According to r2SCAN meta-GGA, Sn on the In site in Zr$_2$PdCu$_3$In$_2$ (P$\bar{4}$m2) (1 of 8 replaced) has a density of states N(E) averaged over approximately E$_F$ ± 0.4 eV of 0.268 states/eV per atom.
According to HSE06 hybrid DFT, hcp Al (P6$_3$/mmc) has a density of states N(E) averaged over approximately E$_F$ ± 0.4 eV of 0.355 states/eV per atom.
At the OFR2 level, a neutral missing Ta atom in Ta$_2$Ru$_3$ (I4/mmm) (calculated in a cell of 25 atoms) (remark: doubtful: the average over energy may be far from the value at the Fermi level itself, and can even change the other way) shows a density of states N(E) averaged over approximately E$_F$ ± 0.4 eV of 0.701 states/eV per atom.
According to GGA-PBEsol, Se on the As site in luzonite Cu$_3$AsS$_4$ (1 of 4 replaced) has a density of states N(E) averaged over approximately E$_F$ ± 0.4 eV of 0.334 states/eV per atom.
At the HSE06 hybrid DFT level, Ta3In (Pm-3n) shows a density of states N(E) averaged over approximately E$_F$ ± 0.4 eV of 1.025 states/eV per atom.
At the MS-PBEl level, a neutral missing Ta atom in ordered Ta$_{0.5}$Nb$_{0.5}$N (P$\bar{3}$m1) (calculated in a cell of 36 atoms) shows a density of states N(E) averaged over approximately E$_F$ ± 0.4 eV of 0.325 states/eV per atom.
According to GGA-PBEsol, Mg on the In site (12-fold site) in NiIn$_4$ (R$\bar{3}$m) (1 of 28 replaced) has a density of states N(E) averaged over approximately E$_F$ ± 0.4 eV of 0.449 states/eV per atom.
At the GGA-PBEsol level, P on the Sb site in Cu$_3$SbSe$_4$ (I$\bar{4}$2m) (1 of 4 replaced) shows a density of states N(E) averaged over approximately E$_F$ ± 0.4 eV of 0.347 states/eV per atom.
At the optPBE-vdW level, La on the W site in δ-WN (with 5.56% lanthanum) shows a density of states N(E) averaged over approximately E$_F$ ± 0.4 eV of 0.272 states/eV per atom.
According to r2SCAN meta-GGA, Hf$_5$TiN$_5$ (C2/m) has a density of states N(E) averaged over approximately E$_F$ ± 0.4 eV of 0.384 states/eV per atom.
According to r²SCAN+SOC, a neutral missing La atom in La$_2$PdAgGe$_2$ (P$\bar{6}$m2) (calculated in a cell of 24 atoms) has a density of states N(E) averaged over approximately E$_F$ ± 0.4 eV of 0.738 states/eV per atom.
According to GGA-PBEsol, Cd substituting for Sn in U3Pt3Sn4 (I-43d) (1 in 16) (remark: not the ground state) has a density of states N(E) averaged over approximately E$_F$ ± 0.4 eV of 2.138 states/eV per atom, a spin polarisation in the vicinity of the Fermi level of 52.26 %, a M$_{tot}$ per cell of 15.11 μB and a largest atomic spin magnetic moment of 1.409 μB.